We ran HSE06 on P incorporated on the Sb sublattice (P_Sb) (site 3 of 4) in monoclinic Al2In3AsSb4 [No. 5] (substituted fraction x = 1/12) and found that its calculated widest gap near the Fermi level is 0.808 eV and its calculated gap between filled and empty levels is 0.808 eV.
We ran r2SCAN+D3(BJ)-ATM on a neutral O self-interstitial (O_i) in alpha-ZrBaP2O8 [No. 12] (36-atom supercell) and found that its calculated widest gap near the Fermi level is 3.839 eV and its calculated gap between filled and empty levels is 3.839 eV.
When a neutral Hg-site vacancy (V_Hg) (site 1 of 3) in trigonal Zn5Hg3S6Se2 [No. 156] (48-atom supercell) is calculated with HISS (remark: doubtful: the moment doesn't fit the electron count, so bands are partly filled on this k-mesh), the calculated widest gap near the Fermi level is 0.964 eV, the calculated gap between filled and empty levels is 0.000 eV, the net spin moment of the cell is 0.999 μB and the largest spin moment on one atom is 0.136 μB.
When Rb incorporated on the Sr sublattice (Rb_Sr) (8-fold site) in monoclinic Sr2GeO4 [No. 14] (substituted fraction x = 1/8) is calculated with DD-RSH-CAM (remark: doubtful), the calculated widest gap near the Fermi level is 4.820 eV.
We ran HSE06 on Ga incorporated on the Ge sublattice (Ga_Ge) in tetragonal SnZn2GeN4 [No. 82] (substituted fraction x = 1/5) and found that its calculated widest gap near the Fermi level is 1.903 eV and its calculated gap between filled and empty levels is 0.000 eV.
We ran SCAN0 on P incorporated on the O sublattice (P_O) (site 2 of 3) in hexagonal SrTa4O11 (strontium tantalum oxide) [No. 182] (substituted fraction x = 1/22) and found that its calculated widest gap near the Fermi level is 2.993 eV, its calculated gap between filled and empty levels is 2.993 eV, its net spin moment of the cell is 1 μB and its largest spin moment on one atom is 0.395 μB.
When a neutral As-site vacancy (V_As) (site 3 of 8) in monoclinic Ga3Al5As8 (gallium aluminum arsenide) [No. 6] (32-atom supercell) is calculated with HSE06, the calculated widest gap near the Fermi level is 0.915 eV and the calculated gap between filled and empty levels is 0.000 eV.
We ran HSE06 on Sb substituting for Sn (site 1 of 4) in Pb4Sn4S7Se [Pm] (1 in 8) (remark: doubtful: this method may have relaxed the cell to another structure than the given one) and found that its calculated widest gap near the Fermi level is 0.965 eV.
When a neutral In vacancy (site 2 of 3) in ScIn3GaN5 [R3m] (30-atom cell) is calculated with DD-r2SCANH, the calculated widest gap near the Fermi level is 1.083 eV, the calculated gap between filled and empty levels is 1.083 eV, the net spin moment of the cell is 3 μB and the largest spin moment on one atom is 0.804 μB.
When monoclinic Zn3SSe2 [No. 9] is calculated with LDA, the calculated widest gap near the Fermi level is 1.311 eV and the calculated gap between filled and empty levels is 1.311 eV.
We ran r2SCAN+rVV10 on Ba3SrFe2O9 [P-3m1] (remark: not the ground state) and found that its calculated widest gap near the Fermi level is 0.713 eV and its calculated gap between filled and empty levels is 0.713 eV.
When Zn incorporated on the Cu sublattice (Zn_Cu) in monoclinic LaCuZr2N4 (lanthanum copper zirconium nitride) [No. 11] (substituted fraction x = 1/4) is calculated with HSE06, the calculated widest gap near the Fermi level is 0.541 eV and the calculated gap between filled and empty levels is 0.000 eV.
When a neutral Y vacancy (site 2 of 2) in Y2In3Al3N8 [P-4] (32-atom cell) is calculated with DD-PBE0 (remark: doubtful), the calculated widest gap near the Fermi level is 0.633 eV.
We ran HSE06 on H incorporated on the O sublattice (H_O) (site 1 of 4) in orthorhombic Mg2SiO4 [No. 36] (substituted fraction x = 1/24) and found that its calculated widest gap near the Fermi level is 4.576 eV, its calculated gap between filled and empty levels is 1.659 eV, its net spin moment of the cell is 1 μB and its largest spin moment on one atom is 0.084 μB. As measured, undoped Mg2SiO4 (forsterite, Pnma) has a band gap of 8.7 eV (300 K, normal-incidence specular reflectance).
We ran HSE12s on neutral Zn on the Cd site (Zn_Cd) (site 3 of 4) in trigonal Zn2Cd4Se5Te [No. 156] (36-atom supercell) and found that its calculated widest gap near the Fermi level is 0.994 eV and its calculated gap between filled and empty levels is 0.994 eV.
When monoclinic Al5InP2Sb4 [No. 8] is calculated with r2SCAN, the calculated widest gap near the Fermi level is 0.751 eV and the calculated gap between filled and empty levels is 0.751 eV.
When zincblende ZnS is calculated with HSE06, the calculated widest gap near the Fermi level is 3.279 eV and the calculated gap between filled and empty levels is 3.279 eV. As measured, it has a band gap of 3.6 eV (β, 0 K).
We ran evGW@r2SCAN on triclinic Sb6S2Se4Te3 [No. 1] and found that its calculated widest gap near the Fermi level is 0.326 eV and its calculated gap between filled and empty levels is 0.326 eV.
We ran r2SCAN+rVV10 on neutral Li at an interstitial site (Li_i) in trigonal In5AlSb6 (indium aluminum antimonide) [No. 156] (36-atom supercell) and found that its calculated widest gap near the Fermi level is 0.324 eV and its calculated gap between filled and empty levels is 0.000 eV.
When S substituting for O (site 2 of 4) in VP2O7 [P1] (1 in 28) is calculated with PBEsol (remark: doubtful: it relaxed to a cell whose proportions differ from the given one's by over 8%), the calculated widest gap near the Fermi level is 1.390 eV and the calculated gap between filled and empty levels is 0.989 eV.
We ran DD-r2SCANH on Bi incorporated on the Sn sublattice (Bi_Sn) in tetragonal MgTl2SnS4 (magnesium thallium tin sulfide) [No. 121] (substituted fraction x = 1/4) and found that its calculated widest gap near the Fermi level is 1.115 eV, its calculated gap between filled and empty levels is 1.115 eV, its net spin moment of the cell is 1 μB and its largest spin moment on one atom is 0.186 μB.
We ran rVV10 on triclinic TeI4 [No. 2] and found that its calculated widest gap near the Fermi level is 0.993 eV and its calculated gap between filled and empty levels is 0.993 eV.
When a neutral Fr-site vacancy (V_Fr) in hexagonal PbFrCO3F [No. 187] (28-atom supercell) is calculated with HSE06 (remark: doubtful: the k-mesh, or the interpolation on it, may be too coarse), the calculated widest gap near the Fermi level is 4.512 eV.
We ran HSE06 on a neutral Se-site vacancy (V_Se) (site 4 of 5) in triclinic Pb2Se5 (lead selenide) [No. 1] (35-atom supercell) and found that its calculated widest gap near the Fermi level is 1.058 eV and its calculated gap between filled and empty levels is 1.058 eV.
When a neutral Te-site vacancy (V_Te) (site 2 of 2) in orthorhombic HgZnTe2 (mercury zinc telluride) [No. 21] (24-atom supercell) is calculated with LDA, the calculated widest gap near the Fermi level is 0.689 eV and the calculated gap between filled and empty levels is 0.689 eV.
When neutral Sn on the Pt site (Sn_Pt) (next to 6 Se) in monoclinic Pt2SnS2Se4 [No. 8] (36-atom supercell) is calculated with HSE06+D3(BJ), the calculated widest gap near the Fermi level is 1.134 eV and the calculated gap between filled and empty levels is 1.134 eV.
We ran HSE06 on triclinic Hg2Cd2Se3Te [No. 1] and found that its calculated widest gap near the Fermi level is 0.398 eV and its calculated gap between filled and empty levels is 0.398 eV.
We ran GW (G0W0 from r2SCAN) on Bi incorporated on the Sb sublattice (Bi_Sb) (site 2 of 2) in monoclinic SbS2 [No. 12] (substituted fraction x = 1/12) and found that its calculated widest gap near the Fermi level is 1.622 eV and its calculated gap between filled and empty levels is 1.622 eV.
We ran LDA on Cd5ZnS2Te4 [P1] and found that its calculated widest gap near the Fermi level is 0.295 eV and its calculated gap between filled and empty levels is 0.295 eV.
We ran HSE06 on Ni incorporated on the Cu sublattice (Ni_Cu) in orthorhombic CuAlSnSe4 (copper aluminum tin selenide) [No. 74] (substituted fraction x = 1/4) and found that its calculated widest gap near the Fermi level is 0.512 eV, its calculated gap between filled and empty levels is 0.512 eV, its net spin moment of the cell is 1 μB and its largest spin moment on one atom is 0.995 μB. Measurements on undoped CuAlSnSe4 (tetragonal) find a band gap of 1.9 eV.
When neutral Sb on the As site (Sb_As) (site 2 of 3) in orthorhombic Ga6As5Sb [No. 25] (24-atom supercell) is calculated with RS-DDH, the calculated widest gap near the Fermi level is 0.714 eV and the calculated gap between filled and empty levels is 0.714 eV.
When triclinic NiLiSO4F [No. 2] is calculated with B1WC, the calculated widest gap near the Fermi level is 4.488 eV, the calculated gap between filled and empty levels is 4.488 eV and the largest spin moment on one atom is 1.735 μB.